Q: What does r2SCAN+rVV10 give for SnZn2SiP4(110) (I-4, No. 82)?
A: The semilocal electron affinity is 4.12 eV and the semilocal ionisation energy is 5.55 eV.